First-principles data

Q: What does r2SCAN give for a neutral Ge vacancy (next to 5 Ge, 1 Hf, 1 Ti and 3 W) in HfTiWGe6 (P2) (36-atom cell)?
A: The average outward relaxation of the first-neighbor shell around the defect is -0.058 Å and the maximum host-atom displacement is 0.416 Å.

Q: What does r2SCAN give for GdAgSi (P-62m, No. 189)?
A: The DOS near E_F (about ±0.4 eV) is 0.201 states/eV per atom, the spin polarization near the Fermi level is 1.55 %, the isotropic shear modulus μ (Hill approximation) is 54.59 GPa, the Hill-averaged Young's modulus is 136.4 GPa, the elastic constant C11 is 148.2 GPa and the elastic constant C12 is 50.85 GPa.